MnFe3PdB4 (P42mc) | r2SCAN meta-GGA | current spin polarization along the optimal direction 7 % | largest altermagnetic band splitting 0.60 eV | average altermagnetic spin splitting 0.154 eV | energy of the lowest non-altermagnetic order relative to the lowest altermagnetic order 4.1 meV per magnetic atom
Ir2Co (P6_3mc, No. 186) | r2SCAN meta-GGA | current spin polarization along the optimal direction 0.00 % | largest altermagnetic band splitting 0.37 eV | average altermagnetic spin splitting 0.041 eV | energy of the lowest non-altermagnetic order relative to the lowest altermagnetic order 12.9 meV per magnetic atom
Mo2SbO6 (P4_2/mnm, No. 136) | r2SCAN+U (remark: not an altermagnet) | current spin polarization along the optimal direction 0.00 % | largest altermagnetic band splitting 0.00 eV | average altermagnetic spin splitting 0.000 eV
Al2FeBr8 (C2/m, No. 12) | r2SCAN+U+rVV10 | current spin polarization along the optimal direction 0.00 % | largest altermagnetic band splitting 0.00 eV | average altermagnetic spin splitting 0.000 eV
Nb2Mn2Zn2O9 (P-3c1, No. 165) | r2SCAN+U | current spin polarization along the optimal direction 0.00 % | largest altermagnetic band splitting 0.00 eV | average altermagnetic spin splitting 0.000 eV | energy of the lowest non-altermagnetic order relative to the lowest altermagnetic order -36.8 meV per magnetic atom
CoNdSi (I4_1md, No. 109) | r2SCAN meta-GGA (remark: not an altermagnet, but too close in energy to one to be ranked) | current spin polarization along the optimal direction 0.00 % | largest altermagnetic band splitting 0.00 eV | average altermagnetic spin splitting 0.000 eV
chromium(II) sulfide (C2/c, No. 15) | r2SCAN meta-GGA | current spin polarization along the optimal direction 0.00 % | largest altermagnetic band splitting 0.00 eV | average altermagnetic spin splitting 0.000 eV | energy of the lowest non-altermagnetic order relative to the lowest altermagnetic order -114.5 meV per magnetic atom
Ag2YO4 (C2/c, No. 15) | r2SCAN meta-GGA (remark: not an altermagnet) | current spin polarization along the optimal direction 0.00 % | largest altermagnetic band splitting 0.00 eV | average altermagnetic spin splitting 0.000 eV
Al2Fe3 (I4_1/amd, No. 141) | r2SCAN meta-GGA | current spin polarization along the optimal direction 16 % | largest altermagnetic band splitting 0.55 eV | average altermagnetic spin splitting 0.062 eV | energy of the lowest non-altermagnetic order relative to the lowest altermagnetic order 0.6 meV per magnetic atom
TiTcO4 (P21/c) | r2SCAN+U (remark: not an altermagnet) | current spin polarization along the optimal direction 0.00 % | largest altermagnetic band splitting 0.00 eV | average altermagnetic spin splitting 0.000 eV
RuO5P (C2/c, No. 15) | r2SCAN meta-GGA (remark: not an altermagnet) | current spin polarization along the optimal direction 0.00 % | largest altermagnetic band splitting 0.00 eV | average altermagnetic spin splitting 0.000 eV
TiBO3 (C2/c) | r2SCAN+U (remark: not an altermagnet) | current spin polarization along the optimal direction 0.00 % | largest altermagnetic band splitting 0.00 eV | average altermagnetic spin splitting 0.000 eV
Fe4Sm2Ba2O11 (P4/mmm, No. 123) | r2SCAN meta-GGA | current spin polarization along the optimal direction 0.00 % | largest altermagnetic band splitting 0.00 eV | average altermagnetic spin splitting 0.000 eV | energy of the lowest non-altermagnetic order relative to the lowest altermagnetic order -162.9 meV per magnetic atom
AlV2O4 (Imma) | r2SCAN+U (remark: not an altermagnet) | current spin polarization along the optimal direction 0.00 % | largest altermagnetic band splitting 0.00 eV | average altermagnetic spin splitting 0.000 eV
LiV2O4 (Imma) | r2SCAN+U | current spin polarization along the optimal direction 0.00 % | largest altermagnetic band splitting 0.00 eV | average altermagnetic spin splitting 0.000 eV
monoclinic vanadium sesquioxide | r2SCAN+U | current spin polarization along the optimal direction 0.00 % | largest altermagnetic band splitting 0.00 eV | average altermagnetic spin splitting 0.000 eV | energy of the lowest non-altermagnetic order relative to the lowest altermagnetic order -16.0 meV per magnetic atom
LiCrO2 (C2/c) | r2SCAN+U (remark: not an altermagnet) | current spin polarization along the optimal direction 0.00 % | largest altermagnetic band splitting 0.00 eV | average altermagnetic spin splitting 0.000 eV
BaV10O17 (C2/c) | r2SCAN+U (remark: not an altermagnet) | current spin polarization along the optimal direction 0.00 % | largest altermagnetic band splitting 0.00 eV | average altermagnetic spin splitting 0.000 eV
V2Fe3CoO10 (P1, No. 1) | r2SCAN+U (remark: not an altermagnet) | current spin polarization along the optimal direction 0.00 % | largest altermagnetic band splitting 0.00 eV | average altermagnetic spin splitting 0.000 eV
Co2SiO4 (Fddd) | r2SCAN meta-GGA (remark: not an altermagnet) | current spin polarization along the optimal direction 0.00 % | largest altermagnetic band splitting 0.00 eV | average altermagnetic spin splitting 0.000 eV
OsTb6O12 (R-3, No. 148) | r2SCAN meta-GGA (remark: not an altermagnet) | current spin polarization along the optimal direction 0.00 % | largest altermagnetic band splitting 0.00 eV | average altermagnetic spin splitting 0.000 eV
InCo2Pr2 (I4_1/amd, No. 141) | r2SCAN meta-GGA (remark: not an altermagnet) | current spin polarization along the optimal direction 0.00 % | largest altermagnetic band splitting 0.00 eV | average altermagnetic spin splitting 0.000 eV
CrNaP2S6 (Fdd2, No. 43) | r2SCAN meta-GGA | current spin polarization along the optimal direction 0.00 % | largest altermagnetic band splitting 0.00 eV | average altermagnetic spin splitting 0.000 eV | energy of the lowest non-altermagnetic order relative to the lowest altermagnetic order -4.3 meV per magnetic atom
iron tetrafluoride (I4_1/amd, No. 141) | r2SCAN+U | current spin polarization along the optimal direction 0.00 % | largest altermagnetic band splitting 0.00 eV | average altermagnetic spin splitting 0.000 eV | energy of the lowest non-altermagnetic order relative to the lowest altermagnetic order 0.0 meV per magnetic atom
Ca2CuTeO6 (P21/c) | r2SCAN meta-GGA (remark: not an altermagnet) | current spin polarization along the optimal direction 0.00 % | largest altermagnetic band splitting 0.00 eV | average altermagnetic spin splitting 0.000 eV
strontium diazenide (C2/c, No. 15) | r2SCAN meta-GGA (remark: not an altermagnet) | current spin polarization along the optimal direction 0.00 % | largest altermagnetic band splitting 0.00 eV | average altermagnetic spin splitting 0.000 eV
Tc2Y2O7 (Fd-3m, No. 227) | r2SCAN meta-GGA (remark: not an altermagnet) | current spin polarization along the optimal direction 0.00 % | largest altermagnetic band splitting 0.00 eV | average altermagnetic spin splitting 0.000 eV
CoMnNb2Si2 (Pmc2_1, No. 26) | r2SCAN meta-GGA (remark: not an altermagnet) | current spin polarization along the optimal direction 0.00 % | largest altermagnetic band splitting 0.00 eV | average altermagnetic spin splitting 0.000 eV
ludwigite-type NiCoFeO5B | r2SCAN+U | current spin polarization along the optimal direction 0.00 % | largest altermagnetic band splitting 0.00 eV | average altermagnetic spin splitting 0.000 eV | energy of the lowest non-altermagnetic order relative to the lowest altermagnetic order -0.1 meV per magnetic atom
VFe2O5 (P-1, No. 2) | r2SCAN+U (remark: not an altermagnet) | current spin polarization along the optimal direction 0.00 % | largest altermagnetic band splitting 0.00 eV | average altermagnetic spin splitting 0.000 eV
tetragonal bismuth cobaltite (P4mm, No. 99) | r2SCAN meta-GGA (remark: not an altermagnet) | current spin polarization along the optimal direction 0.00 % | largest altermagnetic band splitting 0.00 eV | average altermagnetic spin splitting 0.000 eV
NiCoY2 (I4_1md, No. 109) | r2SCAN meta-GGA | current spin polarization along the optimal direction 23 % | largest altermagnetic band splitting 0.44 eV | average altermagnetic spin splitting 0.096 eV | energy of the lowest non-altermagnetic order relative to the lowest altermagnetic order 4.2 meV per magnetic atom